Computed values

We ran r2SCAN on a V_O–2H complex near the a-Al$_2$O$_3$/β-Ga$_2$O$_3$($\bar{2}$01) interface (3.1 Å into the amorphous Al2O3 from interface 1) (remark: one site in one model; one charge is only metastable; its depth differs with its charge; the same calculation in HSE06 missed its lab check) and found that its E(+3/+2) − E$_V$(β-Ga$_2$O$_3$) is 0.21 eV.